Calculated properties

Hg₅Rb₂S₆ (space group F222) was studied in r2SCAN, where its magnetic moment equals 0.0 μB per atom. Fe₂LiO₄Rb (space group P6₃22) was studied in r2SCAN, where its magnetic moment equals 0.0 μB per atom. Within PBE, KCuO2 (space group Cmcm) is found to have a magnetic moment of 0.0 μB per atom. Within r2SCAN, CsCl-type caesium hydride is found to have a magnetic moment of 0.0 μB per atom. Within r2SCAN, Li6TbCd (space group P4/nmm) (remark: 4f moments left out; the magnetic order is undecided) is found to have a magnetic moment of 0.1 μB per atom. Within r2SCAN, AlLiMn₂ (space group Fm-3m) is found to have a magnetic moment of 0.0 μB per atom. LiCaInF6 (space group P-31c) was studied in r2SCAN, where its magnetic moment equals 0.0 μB per atom. Ba₂O₆RuTl (space group C2/m) was studied in r2SCAN, where its magnetic moment equals 0.0 μB per atom. CrMnO₃ (space group Ibca) was studied in r2SCAN, where its magnetic moment equals 0.0 μB per atom. FeMnO₈Re₂ (space group Cm) was studied in r2SCAN+U, where its magnetic moment equals 0.0 μB per atom. Within PBE, Cs₂HfS₄Zn (space group Fddd) is found to have a magnetic moment of 0.0 μB per atom. Within HSEsol, Cs₂F₆HgMg (space group Fm-3m) is found to have a magnetic moment of 0.0 μB per atom. Within r2SCAN, KNiSb (space group Pnma) is found to have a magnetic moment of 0.0 μB per atom. Within r2SCAN, Cs3Fe8As8 (space group P4/mmm) is found to have a magnetic moment of 0.0 μB per atom. lanthanum oxide fluoride (LaOF) (space group P-62m) was studied in r2SCAN, where its magnetic moment equals 0.0 μB per atom. Within r2SCAN+rVV10, Bi3IrI2 (space group C2/m) is found to have a magnetic moment of 0.0 μB per atom. Within HSE06, Ca₂H₃MnO₅ (space group P-1) is found to have a magnetic moment of 0.0 μB per atom. BCo₃O₆ (space group P2₁) was studied in r2SCAN+U, where its magnetic moment equals 0.0 μB per atom. rhodium sesquioxide (Rh₂O₃) (space group C2/m) was studied in r2SCAN, where its magnetic moment equals 0.0 μB per atom. PrAg4Zn (space group F-43m) was studied in r2SCAN (remark: 4f moments left out), where its magnetic moment equals 0.0 μB per atom. Within r2SCANh, HgHf(BO3)2 (space group R-3) is found to have a magnetic moment of 0.0 μB per atom. Cr₂MnSe₂Te₂ (space group R3m) was studied in r2SCAN, where its magnetic moment equals 1.6 μB per atom. Within LDA, Al₇Ga₂Pt₆ (space group R-3) is found to have a magnetic moment of 0.0 μB per atom. Within r2SCAN, BrN₃SZr₃ (space group Cmcm) is found to have a magnetic moment of 0.0 μB per atom. Within r2SCAN+rVV10, BrFFe (space group Cmmm) is found to have a magnetic moment of 0.0 μB per atom. PbHfF6 (space group R-3m) was studied in r2SCAN, where its magnetic moment equals 0.0 μB per atom. NiS₈Zr₄ (space group P3m1) was studied in r2SCAN, where its magnetic moment equals 0.0 μB per atom. Within r2SCAN, Gd₂InRu₂ (space group Immm) is found to have a magnetic moment of 2.8 μB per atom. Be₂Co₃Si (space group P-3m1) was studied in PBEsol, where its magnetic moment equals 0.0 μB per atom. Within r2SCAN+U+rVV10, manganese(III) oxyhydroxide (MnO(OH)) (space group Cc) is found to have a magnetic moment of 0.0 μB per atom. Na2AuBi (space group Cmme) was studied in r2SCAN, where its magnetic moment equals 0.0 μB per atom. Within r2SCAN, Ag₂EuSi₂ (space group I4/mmm) is found to have a magnetic moment of 0.0 μB per atom.